Calculated properties

HSE06 run on In3GaAs3Sb in Pmm2, Ge substituting for As (next to 2 Ga and 2 In), 1 in 12 (remark: doubtful) finished: substitution energy = 1.38 eV
HSE06 run on trigonal ordered Hf0.25Zr0.5Ti0.25N in P3m1, No. 156, neutral Hf antisite on the Ti site, 32-atom cell finished: density of states within about 0.4 eV of the Fermi level = 0.217 states/eV per atom
r2SCAN+rVV10 run on tetragonal TiCo7Al8 in I4/mmm, No. 139, close pair (remark: doubtful: the reference from which the result counts may be unsound) finished: interaction energy of the pair (negative for attraction) = 0.296 eV
HSE06 run on cubic Cr23C6 in Fm-3m, No. 225, Li atom occupying a Cr lattice site (12-fold site), 1 in 23 finished: density of states within about 0.4 eV of the Fermi level = 0.403 states/eV per atom
MS0 run on rhombohedral ordered K0.8Na0.2At in R-3m, No. 166, neutral missing At atom (site 2 of 3), 30-atom cell, from the pure elements (remark: doubtful: it includes the strain energy of another functional's geometry) finished: formation energy = 3.48 eV
MEAM (force field) run on hexagonal Co4Ni3 in P6_3/m, No. 176 finished: volume = 11.0 Å³/atom
vdW-DF run on tetragonal AuAg8 in I4/mmm, No. 139, (100)-oriented surface, 8.6 Å film finished: density of states within about 0.2 eV of the Fermi level = 0.305 states/eV per atom
r2SCAN run on tetragonal Sc5PtIn4 in P4/mmm, No. 123 finished: density of states within about 0.2 eV of the Fermi level = 0.746 states/eV per atom
SOGGA run on hexagonal Hf6GaP2 in P-62m, No. 189, (10-10)-oriented surface, 12.3 Å film finished: work function = 3.73 eV
r2SCAN run on orthorhombic NbRu5 in Cmmm, No. 65, (100)-oriented surface, 7.6 Å film finished: mean distance to the nearest neighbour = 2.572 Å, distance between the film's outermost nuclei = 5.668 Å, shortest distance between two atoms = 2.538 Å
r2SCAN+D4 run on rhombohedral ordered Ga0.75Al0.25N in R3m, No. 160 finished: computed band gap = 2.68 eV [lab value: Ga0.75Al0.25N (alloy, amorphous): optical gap 4.1 eV (film, from transmission cutoff near 300 nm, UV-visible transmission)]
HSE06 run on Ba2AuP in R3m, (11-20) surface, 6.8 Å film finished: electron affinity = 2.10 eV
r2SCAN run on Mn2CoAl in F-43m, Sb substituting for Co, 1 in 8 (remark: doubtful: the run may have ended in a false, metastable or unconverged electronic or spin state) finished: lattice constant a = 6.039 Å, mean distance from the doped site to its 8 nearest neighbours = 2.793 Å, change in volume per atom = 6.798 %
PBEsol run on Ru2CoNi2Al5 in P4mm finished: bulk modulus = 191 GPa
MACE-MPA-0 (machine-learned potential) run on KBr2 in C2/m finished: formation energy = -1.36 eV/atom
PBEsol run on monoclinic RbCo3O6 in C2/m, No. 12, (010)-oriented surface, 12.6 Å film finished: magnetic moment = 0.33 μB/atom